DFT results

1. Zr (Fm-3m), (111) surface, 10.3 Å film: PBE work function Φ 4.2 eV; vs measured: Zr (hcp, P63/mmc): work function = 4.1 eV (298.15 K)
2. α-Ga, (010) facet, 7.6 Å thick film: PBEsol work function Φ 4.3 eV; vs measured: Ga (orthorhombic, Cmce): work function = 4.2 eV
3. MoSi2, (001) film, thickness ~8 Å, Ge replacing the outermost Si atoms: PBEsol work function Φ 4.5 eV
4. ZrTiN2 (R-3m), (10-10) surface, 4.5 Å film: PBE work function Φ 3.9 eV
5. rhombohedral HfTiC2 (R-3m), (11-20) facet, 6.4 Å thick film: PBE work function Φ 3.4 eV
6. cubic LuYOsAg (F-43m), (110) facet, 7.2 Å thick film: PBEsol work function Φ 3.7 eV
7. beta-Pt2Si, (10-10) facet, 5.6 Å thick film: vdW-DF2 work function Φ 5.2 eV; vs measured: Pt2Si (I4/mmm): work function = 5.6 eV (approximate mid-value of reported values)
8. monoclinic Ti6CN5 (C2/m), (010) facet, 13.6 Å thick film: PBE work function Φ 3.0 eV
9. hexagonal VPBr (P6_3mc), sheet, 1L: r2SCAN+rVV10 (remark: doubtful) work function Φ 5.4 eV
10. orthorhombic Ag3Sn, (100) facet, 7.3 Å thick film: PBE+D3(BJ) work function Φ 4.4 eV
11. tetragonal ScPd5I2 (I4/mmm), sheet, 1L: LDA work function Φ 4.5 eV
12. tetragonal In2AlP2Sb (I4mm), (100) facet, 7.4 Å thick film: PBE work function Φ 4.9 eV
13. monoclinic ZrTa3C4 (P2_1/m), (010) facet, 4.8 Å thick film: PBE work function Φ 3.9 eV
14. hexagonal TaSi2, (0001) facet, 11.0 Å thick film: PBE work function Φ 4.2 eV; vs measured: TaSi2 (P6222): work function = 4.71 eV (298 K)
15. Co2AlSi2 (P-3m1), (11-20) surface, 7.8 Å film: PBE work function Φ 4.7 eV
16. WP2 (Cmc21), (010) surface, 22.3 Å film: r2SCAN work function Φ 4.9 eV
17. rhombohedral TiNbC2 (R-3m), (10-10) facet, 5.4 Å thick film: PBE work function Φ 4.0 eV
18. hexagonal TiSe (P6_3/mmc), (10-10) facet, 11.6 Å thick film: PBEsol work function Φ 3.9 eV
19. hexagonal Hg (P6_3/mmc), (11-20) facet, 21.1 Å thick film: PBEsol work function Φ 4.7 eV; vs measured: Hg (solid, R-3m): work function = 4.46 eV (polycrystal, 173 K, photoemission)
20. hexagonal Mg3Cd (P6_3/mmc), (10-11) facet, 11.0 Å thick film: LDA work function Φ 4.0 eV
21. monoclinic IrCoGeSi (P2_1), (100) facet, 18.4 Å thick film: r2SCAN work function Φ 4.6 eV
22. LaRhGe3 (I4mm), (100) surface, 4.4 Å film: LDA+SOC work function Φ 4.4 eV
23. monoclinic Hf3Zr2N5 (C2/m), (100) facet, 4.7 Å thick film: PBE work function Φ 3.9 eV
24. ScSb3Se2Te4, point defect Ti_Sb (site 2 of 3) in a sheet, 1 of 6 replaced: LDA (remark: doubtful) work function Φ 4.3 eV